First-principles data

the Y2AsO (10-14) surface [R-3m] was studied in r²SCAN+rVV10, where its surface energy σ equals 0.82 J m⁻². Ta2N3 [Ia-3] was studied in DFT-r2SCAN, where its volume per atom equals 11.6 Å^3/atom.